Simulation summary

Q: What does LC-ωPBE give for a Si dangling bond back-bonded to three N atoms near the interface of Si₃N₄ on the polar faces of GaN (1.0 Å into the amorphous Si3N4 from interface 2, the N face, (000-1), of GaN against Si3N4, total charge 0, reaction: Si• + H2 → Si-H + H) (remark: one path at one site in one model; the products have a lower arrangement; not checked against measurements)?
A: The reverse activation energy is 0.22 eV and the ΔE = E_final − E_initial is 0.38 eV.

Q: What does r2SCAN + a Boltzmann size-effect model give for AuCu3-type YSn₃ ((001) top surface, current along [100], single crystal with fully diffuse surfaces) (remark: not checked against measurements; its bulk resistivity comes from a calculation that missed its lab check; the phonons aren't converged)?
A: The electrical resistivity at T = 295 K for a square cross-section interconnect line with 5 nm width is 47.7 μΩ-cm, the electrical resistivity at T = 295 K for a square cross-section interconnect line with 10 nm width is 37.4 μΩ-cm and the electrical resistivity at T = 295 K for a square cross-section interconnect line with 20 nm width is 32.5 μΩ-cm.

Task: estimate the ωB97M-V//ωB97X-D3(BJ) result for gaseous HfCp2 (name: bis(cyclopentadienyl)hafnium) (remark: a ground state's spin is unsure).
Answer: proportion of Hf 5d character in the vertically ionised molecular orbital 53 %, proportion of Hf 6s character in the vertically ionised molecular orbital 37 %, proportion of C 2p character in the vertically ionised molecular orbital 5 % and r_rms (ionized orbital, vertical ionization) 1.8 Å

Task: estimate the PBE0-D3(BJ)//ωB97X-D3(BJ) result for the dissociative attachment process e + FeF₂(CO)₃ → F⁻ + FeF(CO)₃ in the gas phase (remark: not checked against measurements; a ground state's spin is unsure).
Answer: thermochemical reaction threshold ΔE(0 K) 0.51 eV